Relaxed structures from a DFT study of N on O's site near the interface of Al2O3 on GaN(0001)

They can include metastable forms and reference structures, such as a clean host or a free molecule. Learned potentials proposed many of the starting structures, and made any amorphous part.

A periodic cell (Al104Ga150H8N151O157, charge +1), relaxed in HSE06:
570
Lattice="11.037 11.47 0 -11.92 11.47 0 -0.3313 -0.3754 23.6772" pbc="T T T"
N -3.618 5.506 0.043
N 0.786 10.096 0.035
N 0.363 21.59 0.04
N 2.53 4.019 0.074
N -0.525 4.794 0.129
N -3.182 13.941 0.094
N 8.299 13.941 0.12
N 2.076 15.485 0.074
N -0.984 16.278 0.107
N 0.337 1.707 0.199
N 4.762 6.279 0.176
N -4.518 8.563 0.15
N 6.926 8.66 0.223
N -7.576 9.377 0.183
N 3.895 9.383 0.196
N -5.383 11.655 0.23
N 6.088 11.689 0.242
N -0.118 13.174 0.19
N 4.304 17.747 0.167
N 1.684 7.073 0.256
N -1.436 7.838 0.292
N -2.324 10.894 0.271
N 9.158 10.915 0.29
N 1.245 18.552 0.259
N -1.82 19.381 0.361
Ga -8.929 10.644 0.745
Ga 2.532 10.642 0.745
Ga -6.782 12.941 0.678
Ga 4.704 12.983 0.681
Ga -9.766 13.682 0.706
Ga 1.711 13.677 0.702
Ga -4.626 15.035 0.692
Ga 6.908 15.221 0.677
Ga -1.006 3.022 0.779
Ga 4.301 4.493 0.759
Ga 1.222 5.255 0.801
Ga -1.904 6.01 0.806
Ga -4.925 6.757 0.77
Ga 6.514 6.88 0.81
Ga 3.474 7.593 0.822
Ga 0.338 8.367 0.836
Ga -5.813 9.83 0.825
Ga -0.514 11.347 0.793
Ga -1.437 14.504 0.771
Ga 3.863 15.956 0.75
Ga 0.784 16.729 0.79
Ga -2.257 17.569 0.829
Ga 3.045 19.054 0.821
Ga -0.952 22.83 0.805
Ga -2.796 9.084 0.883
Ga 8.684 9.131 0.916
Ga 5.632 9.904 0.86
Ga -3.616 12.179 0.85
Ga 7.856 12.222 0.859
Ga -0.055 19.878 0.863
N -4.519 15.24 2.622
N 2.115 2.219 2.674
N -0.977 2.987 2.728
N 4.305 4.51 2.714
N 1.227 5.278 2.743
N -4.949 6.8 2.73
N 6.528 6.811 2.742
N -8.933 10.641 2.709
N 2.532 10.639 2.71
N -0.53 11.389 2.734
N 10.956 11.391 2.746
N -6.731 12.933 2.661
N 4.736 12.932 2.67
N 1.666 13.687 2.671
N -1.419 14.462 2.714
N 6.95 15.213 2.677
N 3.86 15.976 2.712
N 0.782 16.75 2.734
N -1.868 6.028 2.754
N 3.436 7.58 2.758
N 0.351 8.344 2.769
N -2.757 9.106 2.804
N 8.722 9.115 2.832
N -5.829 9.87 2.759
N 5.633 9.887 2.79
N -3.633 12.183 2.77
N 7.844 12.178 2.785
N -2.306 17.505 2.754
N 2.999 19.048 2.756
N -0.072 19.824 2.792
Ga -8.489 12.423 3.347
Ga 2.986 12.421 3.347
Ga -6.292 14.707 3.331
Ga 5.194 14.704 3.337
Ga 0.353 1.715 3.365
Ga 2.542 3.992 3.365
Ga -0.538 4.764 3.391
Ga -3.64 5.511 3.362
Ga 4.754 6.293 3.369
Ga 1.669 7.058 3.397
Ga -1.422 7.815 3.392
Ga -4.523 8.579 3.406
Ga 6.951 8.606 3.42
Ga -7.608 9.37 3.375
Ga 3.857 9.377 3.385
Ga 0.791 10.126 3.404
Ga -2.298 10.895 3.4
Ga 9.181 10.91 3.414
Ga -5.413 11.666 3.368
Ga 6.062 11.685 3.385
Ga -0.087 13.178 3.358
Ga -3.181 13.969 3.366
Ga 8.282 13.972 3.377
Ga 2.105 15.461 3.359
Ga -0.971 16.235 3.392
Ga -4.075 17.007 3.363
Ga 4.323 17.756 3.36
Ga 1.239 18.527 3.401
Ga -1.852 19.306 3.401
Ga 0.361 21.607 3.416
N 0.349 1.705 5.32
N -2.739 2.482 5.33
N 2.542 3.995 5.32
N -0.534 4.76 5.342
N -3.63 5.526 5.313
N 4.759 6.302 5.314
N 1.664 7.052 5.342
N -1.416 7.818 5.34
N -4.512 8.597 5.346
N -7.61 9.367 5.323
N 3.862 9.367 5.332
N 0.782 10.116 5.346
N -2.295 10.893 5.343
N -5.4 11.663 5.312
N 6.076 11.667 5.33
N -8.493 12.419 5.302
N 2.98 12.416 5.305
N -0.096 13.173 5.313
N -3.183 13.955 5.312
N -6.27 14.709 5.28
N 5.2 14.705 5.296
N 2.097 15.463 5.317
N -0.977 16.23 5.338
N -4.071 16.998 5.303
N 4.319 17.769 5.312
N 1.226 18.52 5.345
N -1.855 19.29 5.345
N 6.965 8.602 5.356
N 9.186 10.896 5.356
N 0.346 21.59 5.354
Ga 4.315 4.511 5.927
Ga -6.731 12.928 5.945
Ga 3.873 15.979 5.929
Ga -0.086 -0.071 6
Ga 2.105 2.212 5.976
Ga -0.97 2.974 5.981
Ga -4.074 3.748 5.955
Ga 1.224 5.271 5.991
Ga -1.868 6.033 5.968
Ga -4.947 6.803 5.953
Ga 6.53 6.809 5.954
Ga -8.043 7.575 5.954
Ga 3.429 7.579 5.959
Ga 0.344 8.331 5.99
Ga -2.733 9.1 5.975
Ga 8.747 9.106 5.981
Ga -5.842 9.878 5.959
Ga 5.63 9.884 5.967
Ga -8.93 10.639 5.978
Ga 2.541 10.641 5.981
Ga -0.53 11.395 5.995
Ga -3.631 12.161 5.959
Ga 7.847 12.166 5.972
Ga 4.741 12.931 5.957
Ga 1.662 13.68 5.975
Ga -1.409 14.443 5.977
Ga -4.512 15.221 5.952
Ga 0.786 16.739 5.991
Ga -2.306 17.506 5.967
Ga -0.092 19.802 5.99
N 2.098 2.208 7.933
N -0.96 2.96 7.94
N -4.066 3.747 7.903
N 4.315 4.518 7.866
N -1.871 6.027 7.917
N -4.937 6.82 7.896
N 6.542 6.821 7.893
N -8.05 7.579 7.901
N 3.427 7.581 7.905
N 0.348 8.319 7.942
N -2.713 9.098 7.923
N 8.766 9.099 7.927
N -5.844 9.889 7.904
N 5.632 9.889 7.911
N -8.943 10.634 7.922
N 2.532 10.636 7.928
N -0.515 11.381 7.949
N -3.626 12.147 7.909
N 7.853 12.148 7.921
N -6.742 12.929 7.888
N 4.732 12.928 7.902
N 1.655 13.675 7.934
N -1.4 14.428 7.933
N -4.505 15.218 7.894
N 3.871 15.986 7.871
N -2.312 17.498 7.913
N -0.092 19.789 7.941
N -0.073 -0.088 7.951
N 1.218 5.267 7.959
N 0.777 16.735 7.959
Ga -2.741 2.463 8.543
Ga 2.572 3.986 8.54
Ga -6.709 6.303 8.49
Ga 4.77 6.307 8.489
Ga -4.499 8.622 8.514
Ga 6.979 8.624 8.518
Ga -7.612 9.368 8.538
Ga 3.863 9.372 8.544
Ga -3.181 13.93 8.532
Ga -6.285 14.711 8.5
Ga 5.193 14.711 8.509
Ga 2.131 15.452 8.543
Ga 0.348 1.677 8.627
Ga -0.573 4.755 8.58
Ga -3.635 5.533 8.559
Ga 1.677 7.062 8.579
Ga -1.412 7.794 8.585
Ga -10.687 10.09 8.612
Ga 0.791 10.089 8.617
Ga -2.283 10.885 8.578
Ga 9.195 10.888 8.581
Ga -5.407 11.679 8.552
Ga 6.071 11.68 8.559
Ga -8.496 12.407 8.576
Ga 2.98 12.408 8.589
Ga -0.09 13.144 8.629
Ga -1.014 16.224 8.574
Ga -4.076 17.006 8.555
Ga 1.238 18.532 8.573
Ga -1.852 19.266 8.583
N -6.694 6.319 10.413
N 4.785 6.325 10.41
N -4.487 8.67 10.445
N 6.992 8.671 10.448
N -6.288 14.728 10.423
N 5.192 14.727 10.435
N -2.737 2.464 10.477
N 2.603 3.981 10.5
N -3.662 5.535 10.521
N -1.406 7.756 10.537
N -7.623 9.376 10.475
N 3.856 9.382 10.484
N -2.259 10.889 10.526
N 9.22 10.891 10.527
N -5.432 11.722 10.5
N 6.052 11.722 10.505
N -8.521 12.397 10.528
N 2.958 12.399 10.544
N -3.176 13.932 10.464
N 2.161 15.447 10.503
N -1.042 16.218 10.546
N -4.105 17.008 10.513
N -1.848 19.227 10.536
N 0.344 1.64 10.619
N -0.6 4.748 10.553
N 1.702 7.032 10.562
N -10.676 10.021 10.574
N 0.806 10.021 10.582
N -0.092 13.108 10.626
N 1.26 18.502 10.555
Ga 1.225 5.219 11.005
Ga -4.526 15.193 11.037
Ga 0.785 16.689 10.996
Ga -1.003 2.934 11.143
Ga -4.087 3.722 11.06
Ga 4.38 4.561 11.064
Ga -4.963 6.873 11.065
Ga 6.514 6.875 11.068
Ga -7.984 7.587 11.081
Ga 3.495 7.593 11.084
Ga -2.703 9.111 11.09
Ga 8.777 9.114 11.089
Ga -5.845 9.924 11.058
Ga 5.635 9.928 11.063
Ga -1.443 14.402 11.133
Ga 3.937 16.027 11.073
Ga 2.123 2.216 11.185
Ga -8.938 10.613 11.198
Ga 2.542 10.617 11.216
Ga -3.637 12.15 11.159
Ga 7.844 12.151 11.169
Ga -6.776 12.994 11.157
Ga 4.711 12.991 11.168
Ga 1.684 13.688 11.208
Ga -0.099 19.709 11.246
Ga -1.942 6.023 11.27
Ga 0.341 8.237 11.253
Ga -11.985 11.275 11.293
Ga -0.506 11.27 11.3
Ga -2.383 17.494 11.261
H -3.595 12.13 12.7
H 7.895 12.125 12.71
O 1.094 5.023 12.836
O -4.887 7.383 12.83
O 6.594 7.393 12.833
O 0.662 16.499 12.825
O -7.587 7.498 12.881
O 3.9 7.518 12.885
O -2.397 8.957 12.919
O -6.146 9.985 12.873
O 5.343 10.004 12.881
O -7.147 13.416 12.928
O 4.374 13.376 12.947
O -4.604 14.831 12.855
O 6.872 14.834 12.883
O 4.318 16.226 12.925
O -7.138 16.256 12.908
O -2.834 20.437 12.92
O 1.831 2.443 13.022
O -1.082 2.999 13.083
O -2.441 6.131 13.133
O -0.237 10.697 13.097
O -8.921 10.822 13.081
O 2.566 10.831 13.105
O 1.402 13.932 13.052
O -1.522 14.468 13.067
O -2.882 17.609 13.122
O -0.682 22.185 13.093
O 0.228 7.843 13.161
O -0.208 19.324 13.157
Al -3.33 7.669 13.659
Al -6.315 14.773 13.721
Al -3.766 19.145 13.655
Al 0.517 3.577 13.782
Al -6.176 8.373 13.8
Al 5.309 8.392 13.806
Al 5.158 14.755 13.752
Al 0.068 15.059 13.778
Al -2.753 2.892 13.887
Al 4.048 6.08 13.905
Al 0.841 6.37 13.94
Al -7.319 10.872 13.932
Al 4.178 10.901 13.945
Al -3.196 14.353 13.863
Al 3.595 17.534 13.911
Al 0.405 17.847 13.925
Al -0.9 9.192 14.065
Al -1.338 20.678 14.06
Al -10.343 11.133 14.305
Al 1.139 11.112 14.319
Al -9.062 13.845 14.483
Al 2.384 13.86 14.549
O 2.444 6.192 14.742
O -3.254 12.79 14.745
O -0.284 5.231 14.836
O -4.509 8.613 14.849
O 8.214 12.796 14.768
O -0.727 16.696 14.803
O 1.994 17.661 14.752
Al -2.139 5.73 14.909
O 6.983 8.613 14.852
Al -2.573 17.2 14.893
O -7.227 9.406 14.97
O 4.279 9.425 14.984
O -6.382 11.924 14.989
O 5.092 11.938 15.033
O -7.801 15.046 14.963
O 3.672 15.039 15.011
O -6.39 6.854 15.056
O 5.089 6.865 15.067
O -1.841 7.615 15.103
O -2.949 15.485 15.148
O -2.271 19.086 15.096
O 0.429 0.773 15.197
O -2.514 4.018 15.179
O 0.715 9.596 15.24
O -2.03 10.234 15.211
O 9.461 10.247 15.222
O -8.867 12.193 15.192
O -0.013 12.236 15.177
O 2.6 12.211 15.241
O -5.26 14.424 15.193
O 6.204 14.436 15.243
O 0.273 21.09 15.231
O 1.377 3.127 15.334
Al -1.766 11.957 15.359
Al 9.713 11.976 15.378
O 0.891 14.613 15.367
Al -4.893 12.627 15.568
Al 6.584 12.635 15.609
O -3.947 5.94 15.675
O -4.383 17.405 15.665
Al -3.512 9.632 15.929
Al 7.983 9.627 15.932
Al -4.977 7.319 16.121
Al 6.515 7.317 16.122
Al -4.456 15.672 16.246
Al -4.018 4.218 16.29
Al 2.445 6.493 16.486
O -4.222 11.085 16.541
Al -7.415 12.292 16.471
Al 4.062 12.298 16.518
Al 1.989 17.944 16.501
Al 0.635 2 16.628
Al -0.142 5.101 16.638
O 7.265 11.07 16.554
Al 0.184 13.417 16.64
Al -0.575 16.497 16.596
Al -7.411 9.144 16.656
Al 4.103 9.149 16.672
Al -7.613 15.408 16.68
Al 3.908 15.412 16.736
O -1.141 1.481 16.834
O 0.757 6.561 16.849
O -8.896 8.202 16.845
O 2.628 8.205 16.848
O -1.587 12.884 16.838
Al 0.978 9.025 16.887
O -2.164 17.271 16.933
O 0.318 17.928 16.888
Al 0.539 20.557 16.881
O -1.738 5.828 16.976
Al -1.871 7.61 17.014
Al -2.294 19.057 17.002
O -3.514 8.277 17.082
O -3.933 19.737 17.08
O -5.776 12.894 17.182
O 5.718 12.873 17.233
O -8.123 13.813 17.241
O 3.382 13.822 17.307
O -6.027 15.96 17.297
O 3.209 5.191 17.398
O -6.157 8.046 17.351
O 5.362 8.045 17.379
O -0.717 8.887 17.441
O 5.48 15.98 17.38
O 2.791 16.67 17.419
O -1.143 20.336 17.437
O 0.057 3.593 17.505
O -7.511 10.743 17.45
O 3.999 10.737 17.482
O -0.467 15.006 17.516
O -3.411 15.263 17.732
O -2.972 3.816 17.776
Al -1.959 2.433 18.034
Al -2.353 13.907 18.013
Al -4.779 11.824 18.057
Al 6.704 11.77 18.083
O 1.061 12.847 18.129
O -10.402 12.88 18.137
O -9.939 9.846 18.472
O 1.561 9.817 18.475
Al -2.835 16.801 18.626
Al -2.42 5.356 18.701
O -3.432 12.641 18.748
O 8.048 12.612 18.754
Al -8.696 13.758 18.905
O -1.788 7.223 19.018
Al 2.867 13.782 18.996
O -2.248 18.636 18.993
Al -6.42 7.676 19.065
Al 5.104 7.657 19.096
Al -1.211 9.282 19.122
Al -6.09 16.07 19.085
Al -1.636 20.784 19.1
O -5.581 10.791 19.24
Al -10.393 11.439 19.209
Al 1.093 11.42 19.2
Al 5.445 16.109 19.205
Al -7.4 10.646 19.347
O 5.931 10.707 19.266
O -0.63 10.997 19.316
O -1.081 22.5 19.291
Al 0.295 3.475 19.377
O 2.124 3.67 19.367
Al 2.917 5.308 19.368
O 4.645 5.987 19.395
O -7.75 8.808 19.426
O -2.799 10.112 19.37
O 8.692 10.084 19.39
Al 4.101 10.629 19.374
Al -0.138 14.914 19.387
O 1.686 15.135 19.363
Al 2.476 16.784 19.374
O 4.196 17.481 19.426
O -0.935 2.202 19.493
O -0.78 4.961 19.455
O 1.664 6.63 19.454
O 3.768 8.786 19.454
O -1.367 13.644 19.499
O -1.238 16.398 19.477
O 1.208 18.102 19.465
O -8.545 12.063 19.597
O 2.96 12.056 19.605
O -7.143 14.714 19.617
O -4.428 16.638 19.587
O -3.946 5.2 19.71
Al 1.947 8.43 19.659
Al -2.063 11.947 19.664
Al 9.412 11.966 19.695
O 4.364 14.745 19.687
Al 1.482 19.905 19.65
Al -0.208 6.663 19.829
Al -0.665 18.124 19.82
O -4.998 8.098 19.942
Al 7.137 9.6 19.897
Al -4.376 9.685 19.863
O 6.557 7.983 20.007
O 0.114 8.491 20.093
O -0.351 19.964 20.076
O -10.357 11.176 21.135
O 1.142 11.175 21.134
O 0.527 3.62 21.313
O 3.054 5.129 21.3
O -7.517 10.621 21.32
O 3.978 10.616 21.334
O -5.198 13.583 21.334
O 0.079 15.083 21.317
O 2.597 16.604 21.303
O -2.612 12.081 21.403
O 8.864 12.079 21.42
O 6.284 13.562 21.361
Al -4.368 16.425 21.375
O -9.457 8.642 21.47
O 2.036 8.639 21.477
O 2.953 13.751 21.545
Al -6.725 14.39 21.481
O -2.976 15.267 21.543
O -6.145 16.172 21.521
O 5.361 16.249 21.536
O -2.521 3.853 21.591
O -0.705 6.31 21.566
O -4.25 9.758 21.634
O -8.517 13.749 21.557
Al 4.794 14.419 21.565
O -1.165 17.784 21.561
Al -3.88 5.13 21.655
O -3.468 6.922 21.729
O -6.661 7.645 21.746
O -1.456 9.251 21.743
O 7.268 9.671 21.662
Al -8.772 11.919 21.668
Al 2.719 11.922 21.673
O 4.811 7.628 21.764
Al 0.474 9.585 21.761
O -1.912 20.674 21.774
Al 0.019 21.046 21.774
Al 2.228 3.643 21.855
Al -0.878 4.515 21.923
Al -4.858 8.068 21.888
Al -3.58 13.561 21.873
Al 7.897 13.602 21.914
Al 1.785 15.111 21.857
Al -1.339 15.985 21.887
Al 4.488 5.874 21.988
Al 6.6 8.011 21.996
Al -7.829 9.002 22.003
Al 3.656 9.002 22.017
Al 4.029 17.367 21.98
Al -1.858 7.519 22.144
Al -2.718 10.458 22.128
Al 8.766 10.449 22.151
N -4.045 18.029 22.204
Al -2.317 18.94 22.233
H -0.464 12.779 22.848
H -0.02 1.31 22.858
H 1.348 6.728 22.915
H -5.683 11.237 22.889
H 5.786 11.27 22.901
H 0.908 18.215 22.919
N -4.265 17.116 23.498
N -8.833 11.997 23.649
N -6.676 14.347 23.649
N 2.642 11.994 23.654
N 4.809 14.356 23.654
